Computed values

Within r2SCAN, the (001) face of alpha-YSF (P4/nmm, No. 129) is found to have a surface energy γ of 0.52 J m-2.
Rb₂LiTlCl₆ (Fm-3m, No. 225) was studied in r2SCAN+rVV10, where its heat of formation equals -1.77 eV/atom.
Within r2SCAN+rVV10, the (10-17) face of NaLuO₂ (R-3m, No. 166) is found to have a surface energy γ of 1.14 J m-2.
Within r2SCAN, LiY(CO3)2 (I-42d) is found to have a G of 49 GPa and a Young modulus of 130 GPa.